First-principles data

compound	system	theory	remark	PAW-sphere p spin population of the atom [electrons]
low quartz (silica)	Mg-C pair (Mg_{Si}–C_{O}), charge 0, spin 1, about C1 symmetry, nucleus: O with 2 Si at 1.61 to 1.62 Å, 3.09 Å from the atom with the most spin	HSE06 hybrid DFT	the ground state is unsure	0.007